Computed values

ωB97M-V/SMD//B3LYP-D4 with 12 explicit outer waters and a learned potential's vibrations predicts that the aqueous conversion of C10H15N2O8⁻ (singlet, protonated at amine N ×2 and carboxyl O) to C10H15N2O8⁻ (singlet, closed by a hydrogen bond from an acidic OH to another of its oxygens, protonated at amine N ×2 and carboxyl O) (ligand, in any protonation state: ethylenediaminetetraacetate) (remark: not checked against measurements; unsure by about 10 kJ/mol) has a standard Gibbs free energy change at 25 °C of 19.0 kJ mol⁻¹.